wurtzite ZnO (P63mc), Cu on Zn's site next to a vacancy of O, charge 0, spin 1/2, about Cs symmetry, nucleus: Zn with 3 O at 2.00 to 2.01 Å, 2.99 Å from the atom with the most spin; HSE (remark: this charge is never the stable one); CQ(⁶⁷Zn) 4.88 MHz; asymmetry parameter of the electric-field-gradient (EFG) tensor 0.30; spin-up minus spin-down electron count in the atom's Voronoi cell 0.000 electrons; net s-electron spin within the atom's projector augmented-wave sphere -0.001 electrons